DFT results

At the r2SCAN level, La3Ir7Cu2 (space group R-3m) shows a N(EF) with SOC of 0.65 per eV per atom and a cohesive energy Ec including the spin-orbit interaction of 5.93 eV/atom.
At the r²SCAN+rVV10 level, Rb2U2VS6 (space group C2/m) shows a N(EF) with SOC of 0.20 per eV per atom.
At the r²SCAN+rVV10 level, SnTe5 (space group P2/m) shows a N(EF) with SOC of 0.41 per eV per atom.
According to r²SCAN+rVV10, Cu3PTe4 (space group Pmn21) has a N(EF) with SOC of 0.15 per eV per atom.
At the r²SCAN+rVV10 level, NbNiTeSe (space group Pmna) shows a N(EF) with SOC of 0.43 per eV per atom.
At the r²SCAN+rVV10 level, LaYAu2Bi4 (space group P4mm) shows a N(EF) with SOC of 0.34 per eV per atom.
At the r2SCAN level, Sc4GeTe3 (space group I4/mmm) shows a N(EF) with SOC of 0.48 per eV per atom.
According to r²SCAN+U, PbNiOsO6 (space group P312) has a N(EF) with SOC of 0.11 per eV per atom.
According to r2SCAN, PdSnTe (space group Pbca) has a N(EF) with SOC of 0.16 per eV per atom.
At the r2SCAN level, Sc6MgIr5 (space group Immm) shows a N(EF) with SOC of 0.31 per eV per atom and a cohesive energy Ec including the spin-orbit interaction of 5.76 eV/atom.
At the r²SCAN+rVV10 level, AuGeTe2 (space group Pmm2) shows a N(EF) with SOC of 0.32 per eV per atom.
At the r²SCAN+rVV10 level, KAcAu2As2 (space group P-3m1) shows a N(EF) with SOC of 0.05 per eV per atom.
At the r2SCAN level, Zr6AuTe2 (space group P-62m) shows a N(EF) with SOC of 0.47 per eV per atom.
At the r2SCAN level, Y6Pt2S (space group P2_1/c) shows a N(EF) with SOC of 0.81 per eV per atom and a cohesive energy Ec including the spin-orbit interaction of 5.33 eV/atom.
According to r2SCAN, PtZnSi (space group Pnma) has a N(EF) with SOC of 0.21 per eV per atom and a cohesive energy Ec including the spin-orbit interaction of 4.23 eV/atom.
At the r2SCAN level, SrMgInSn2 (space group I-4m2) shows a N(EF) with SOC of 0.30 per eV per atom.
At the r2SCAN level, Hf6SnSb (space group Pm-3) shows a N(EF) with SOC of 1.18 per eV per atom.
According to r2SCAN, NbCoRhIr (space group Pmmm) has a N(EF) with SOC of 0.52 per eV per atom and a cohesive energy Ec including the spin-orbit interaction of 6.09 eV/atom.
At the r²SCAN+rVV10 level, Ba4ZnBi8 (space group Pmm2) shows a N(EF) with SOC of 0.40 per eV per atom.
According to r2SCAN, Pt2SbAs (space group P3m1) has a N(EF) with SOC of 0.39 per eV per atom.
According to r²SCAN+U, Mn6SbO12 (space group R-3) has a N(EF) with SOC of 0.20 per eV per atom.
At the r2SCAN level, CaSn3 (space group Pm-3m) shows a N(EF) with SOC of 0.26 per eV per atom.
According to r2SCAN, LaIrIn (space group P-62m) has a N(EF) with SOC of 0.77 per eV per atom.
According to r2SCAN, NbMn2Pt9 (space group P4/mmm) has a N(EF) with SOC of 0.73 per eV per atom and a cohesive energy Ec including the spin-orbit interaction of 5.50 eV/atom.